Simulation summary

O vacancy with added N near the amorphous HfO2/amorphous SiO2 interface, 5.5 Å into the amorphous HfO2 from interface 1
functional: r2SCAN
remark: one site in one model; shallow levels aren't counted; the passivant doesn't stay bonded at the defect; the defect moves or rebonds away from this site; includes a wider rearrangement of the stack; a more oxidized form may be more stable
stable charge with the Fermi level at the VBM of amorphous HfO2: 5 e
stable charge with the Fermi level at the CBM of amorphous HfO2: -1 e